First-principles data

When a surface Mo atom (bonded to H and 10 Mo, and to C of the adsorbate; level with the adsorbate-free surface's top heavy atom; one of 2 alike) beside intact adsorbed (2,4-dimethylpentadienyl)(ethylcyclopentadienyl)ruthenium on adsorbate-free Mo(110) (surface coverage 0.89 nm⁻²) is calculated with r2SCAN ΔSCF on r2SCAN+rVV10 geometries (remark: its lab check passed, but had no case like this; partly dissociated, with a bond stretched by over 18%), the Mo 3d5/2 binding energy (referenced to the Fermi level, calibrated to one measured line) is 227.78 eV, the Mo 3d5/2 binding energy shift relative to the substrate peak is -0.12 eV, the initial-state contribution to the Mo 3d5/2 core-level shift relative to the substrate peak is 0.00 eV and the final-state relaxation term in BE(Mo 3d5/2) − BE(substrate Mo 3d5/2) is -0.12 eV.